Computed values

Formula & Space group & Method & Remark & Result \\
\hline
ScAsO4 & P2/c & r2SCAN meta-GGA & - & hole mass (harmonic mean over directions) 2.838 m_e \\
Ba3Sr3S2Se4 & C2 & HSE06 hybrid DFT & - & hole mass (harmonic mean over directions) 0.567 m_e; energy of mixing from Ba3SSe2 and Sr3SSe2 in the Immm structure 15.34 meV/atom \\
orthorhombic HgMg$_{3}$SeTe$_{3}$ & Amm2 & r2SCAN+D4+SOC & - & hole mass (harmonic mean over directions) 0.255 m_e \\
cubic SrCaAuSb & F$\bar{4}$3m & N12 & doubtful: the gap is so narrow that the bands may be inverted & hole mass (harmonic mean over directions) 0.093 m_e \\